Calculations on K6 O1 Se2 (space group P3̄m1, No. 164) with r²SCAN+rVV10 yield an E_f of -1.27 eV/atom. With r2SCAN, we obtain for Ni3 Pd4 V2 (space group C2/m, No. 12) an E_f of -0.16 eV/atom. With r2SCAN, we obtain for Ag4 Al3 Ca2 Ga1 (space group P4̄m2, No. 115) an E_f of -0.25 eV/atom. With r2SCAN, we obtain for AgZn4Ga (space group C2/c) an E_f of 0.07 eV/atom. Calculations on SbSCl9 (space group C2/m) with r²SCAN+rVV10 yield an E_f of -0.69 eV/atom. Calculations on Co2 Ni1 Zr6 (space group Immm, No. 71) with r2SCAN yield an E_f of -0.14 eV/atom. Calculations on Cu1 Li1 Zn6 (space group Pmm2, No. 25) with r2SCAN yield an E_f of -0.12 eV/atom. With r²SCAN+rVV10, we obtain for Hg2 Si1 Te4 (space group I4̄, No. 82) an E_f of -0.15 eV/atom. Calculations on Ag1 Br4 I2 (space group P1, No. 1) with r²SCAN+rVV10 yield an E_f of -0.12 eV/atom. With r2SCAN, we obtain for Ag4 Ba3 In7 (space group C2/m, No. 12) an E_f of -0.39 eV/atom. With r²SCAN+rVV10, we obtain for C10H18Cl3N2O5Tb (space group P-1) an E_f of -0.71 eV/atom. Calculations on As1 Ca2 P1 (space group P6̄m2, No. 187) with r²SCAN+rVV10 yield an E_f of -1.27 eV/atom. With r2SCAN, we obtain for Ba1 In2 Sn1 (space group P2₁/m, No. 11) an E_f of -0.53 eV/atom. Calculations on Pt2 Y2 Zr1 (space group P4/mbm, No. 127) with r2SCAN yield an E_f of -1.02 eV/atom. With r2SCAN, we obtain for C4 Pt1 Sc3 (space group Immm, No. 71) an E_f of -0.58 eV/atom. Calculations on Bi1 Ge3 Sr2 Zn4 (space group P4̄m2, No. 115) with r2SCAN yield an E_f of -0.37 eV/atom. Calculations on Ba1 Ca2 Ga2 (space group C2/m, No. 12) with r2SCAN yield an E_f of -0.38 eV/atom. Calculations on La2AsN (space group P4/nmm) with r2SCAN yield an E_f of -1.61 eV/atom. With r²SCAN+rVV10, we obtain for La2PdTe3 (space group Pnma) an E_f of -1.61 eV/atom. With r2SCAN, we obtain for Ir1 Ni6 V2 (space group C2/m, No. 12) an E_f of -0.21 eV/atom. Calculations on Ag1 Gd1 P2 Zn1 (space group P3m1, No. 156) with r2SCAN yield an E_f of -0.79 eV/atom. Calculations on La2 Pd3 Sc1 Sn4 (space group P4̄m2, No. 115) with r2SCAN yield an E_f of -0.85 eV/atom. With r²SCAN+U+rVV10, we obtain for Ag1 Ba1 Cl6 Cu2 (space group P1̄, No. 2) an E_f of -1.26 eV/atom. Calculations on LaB₄ (lanthanum tetraboride) (space group P4/mbm, No. 127) with r2SCAN yield an E_f of -0.62 eV/atom. With r2SCAN, we obtain for K2Hf(AsO4)2 (space group P-3) an E_f of -2.20 eV/atom. Calculations on Li2TlLaBr6 (space group R3) with r²SCAN+rVV10 yield an E_f of -1.75 eV/atom. Calculations on Ca2Mn12As7 (space group P-6) with r2SCAN yield an E_f of -0.52 eV/atom. Calculations on Hg1 K3 N5 O11 (space group Pnma, No. 62) with r2SCAN yield an E_f of -0.76 eV/atom. Calculations on F12 Fr2 Li1 Rh3 (space group R3̄m, No. 166) with r2SCAN yield an E_f of -2.28 eV/atom. With r²SCAN+rVV10, we obtain for C12H8Br2CoN4 (space group Pnnm) an E_f of 0.02 eV/atom. With r2SCAN, we obtain for Ca1 La2 O6 Pd1 (space group P2₁/c, No. 14) an E_f of -2.73 eV/atom. Calculations on FePd12In3 (space group P4/mmm) with r2SCAN yield an E_f of -0.39 eV/atom.